Compound	Space group	Case	Functional	Remark	Absolute Seebeck coefficient S(T = 300 K) at doping level N = 1e+18 cm⁻³ [μV/K]	Absolute Seebeck coefficient S(T = 300 K) at doping level N = 1e+19 cm⁻³ [μV/K]	Absolute Seebeck coefficient S(T = 300 K) at doping level N = 1e+20 cm⁻³ [μV/K]	Absolute Seebeck coefficient S(T = 300 K) at doping level N = 1e+21 cm⁻³ [μV/K]
potassium tetrabromoplatinate	P4/mmm	holes	r2SCAN+SOC	The undoped crystal's own electrons and holes change the coefficient by 10 μV/K or more up to 10¹⁸ per cm³ at 900 K, and the second set's often at heavier doping and lower temperature too. Those values hang on the gap, and on giving electrons and holes the same relaxation time. r2SCAN usually makes a gap too narrow. HSE06 gives these bands a gap of 2.53 eV	664	466	276	128
zirconium monochloride	R-3m	electrons	HSE06+SOC	-	-30	-32	-42	-63